First-principles data

Q: What does r2SCAN+rVV10 give for the etch step (*Si)2(*SiCl)SiCl + HCl(g) → (*Si)(*SiCl)SiCl2 + *SiH (HCl breaking the Si-Si back bond; biaxially strained by -2%) on silicon (100) surface in the 2×1 reconstruction with one chlorine atom at each end of every dimer (1.14 nm² cell)?
A: The Si-Cl distance at the transition state (a bond that the reaction forms) is 2.88 Å, the Si-H distance at the transition state (a bond that the reaction forms) is 1.69 Å, the chlorine–hydrogen separation in the transition state for the bond that breaks is 1.80 angstrom, the TS bond distance of the Si–Si bond cleaved in the reaction is 2.66 angstrom and the lower limit on the imaginary-mode frequency ν_i at the saddle point is 443 1/cm.